DFT results

With HSE, we obtain for Ru_{Hf} in monoclinic hafnium dioxide (P2_1/c, no. 14) (charge +1, spin 3/2, about C1 symmetry, nucleus: O with 1 Ru at 1.93 Å and 2 Hf at 2.11 Å, 1.93 Å from the atom with the most spin) a smallest-magnitude principal value of the ¹⁷O hyperfine tensor of -2.11 MHz, an oxygen-17 hyperfine interaction tensor eigenvalue with the middle absolute value of 4.38 MHz, a ¹⁷O A-tensor eigenvalue of largest magnitude of -13.2 MHz and a core correction A1c to the ¹⁷O Fermi-contact hyperfine coupling of 3.71 MHz.